{"formula": "N at the (202̄1)[12̄10] symmetric tilt boundary in hexagonal close-packed Ru", "case": "interstitial segregant, 1.39 atoms/nm² of boundary", "xc": "r2SCAN meta-GGA", "shortest N-Ru contact [Å]": 2.03, "net atomic charge of the N solute from Bader analysis [e]": -1.09, "segregation-induced normal expansion of the grain boundary, relative to the undecorated boundary [Å]": 0.07}